triclinic TlRb7Ge7SiTe12 (P1, #1) by r2SCAN+rVV10 => enthalpy of formation -0.49 eV/atom
olivine-type CoLiPO4 by hybrid DFT (HSE06) => enthalpy of formation -2.23 eV/atom
YMn2Cm2O4NBr2 (P-4m2) by DFT (r2SCAN) => enthalpy of formation -2.45 eV/atom
monoclinic Ga2Sr2SiO7 (P21, #4) by DFT (r2SCAN) => enthalpy of formation -2.83 eV/atom